Compound & Method & Remark & log10(k′/s⁻¹), with k′ the pseudo-first-order rate constant at 100 Pa co-reactant and 400 °C \\
\hline
the gas-phase reaction RuF5 + SiH4 → RuHF4 + SiH3F & transition-state theory on r2SCAN-D4//PBE0-D3(BJ) & not checked against measurements; the reactants first form a complex; oxidative addition wasn't searched & 6.4 \\